Computed values

formula  symmetry  functional  calculated band gap [eV]
Fr2OsO3  P63/mmc, hexagonal  HSE06  3.2
PdGeSb  P21/c  HSE06  0.0
johachidolite CaAlB3O7  -  GW (G₀W₀@r2SCAN)  8.8
LiTlS2  I-42d, tetragonal  HSE06  2.2